Calculated properties

1. BaMg5P4 (barium magnesium phosphide) (P-3m1), uniaxially strained by +2.25% along [1-100]: vdW-DF2 strain energy 1.052 meV per atom, uniaxial stress (tension positive) 0.795 GPa
2. WAuSe4 (tungsten gold selenide) (P2/m), at the lattice parameters of CrAuSe4: LDA near-Fermi-level density of states (DOS, window half-width ≈ 0.4 eV) 0.483 states/eV per atom